DFT results

Formula; Space group; experiment; Functional; Remark; Result
monoclinic Hg₂Al; P2₁/m; -; DFT-PBEsol; -; "ρ_calc 11.20 g cm⁻³; mean NN distance 2.878 angstrom; length of lattice vector a 4.768 angstrom; lattice constant b 3.026 angstrom; c 9.107 angstrom; interaxial angle β in the conventional cell 104.9 °"
rhombohedral HgHfBr₆; R-3; -; DFT-PBEsol; -; "ρ_calc 6.101 g cm⁻³; mean NN distance 2.625 angstrom; length of lattice vector a 6.663 angstrom; c 18.23 angstrom; average distance from the Br site to its 2 nearest neighbors 2.705 angstrom"
MnTe2; P63/mmc; MnTe2 (Pa-3): density 6.15 g/cm³ (from lattice constant); r2SCAN+rVV10; not the ground state; "ρ_calc 6.447 g cm⁻³; mean NN distance 2.745 angstrom; length of lattice vector a 3.846 angstrom; average distance from the Mn site to its 6 nearest neighbors 2.745 angstrom"
rhombohedral B₂Ga₂Al₃Sb₇; R3m; -; DFT-r2SCAN; -; "ρ_calc 4.974 g cm⁻³; mean NN distance 2.503 angstrom; length of lattice vector a 4.178 angstrom; c 72.49 angstrom; average Sb-site bond length (first coordination sphere) 2.561 angstrom"
tetragonal AuAg₂Zn; I-4m2; -; DFT-r2SCAN; -; "ρ_calc 12.02 g cm⁻³; mean NN distance 2.843 angstrom; length of lattice vector a 4.091 angstrom; c 7.896 angstrom; average distance from the Ag site to its 12 nearest neighbors 2.859 angstrom"
TaPtGa; F-43m; -; DFT-r2SCAN; -; "ρ_calc 13.59 g cm⁻³; mean NN distance 2.606 angstrom; length of lattice vector a 6.018 angstrom; average distance from the Ta site to its 4 nearest neighbors 2.606 angstrom"
trigonal PdAu; P-3m1; -; DFT-r2SCAN; -; "ρ_calc 15.46 g cm⁻³; mean NN distance 2.805 angstrom; length of lattice vector a 2.824 angstrom; c 9.435 angstrom; average distance from the Pd site to its 12 nearest neighbors 2.821 angstrom"
tetragonal AgCuMnSiTe₄; I-4; -; DFT-r2SCAN; -; "ρ_calc 5.495 g cm⁻³; mean NN distance 2.606 angstrom; length of lattice vector a 6.184 angstrom; c 12.09 angstrom; average distance from the Mn site to its 4 nearest neighbors 2.767 angstrom"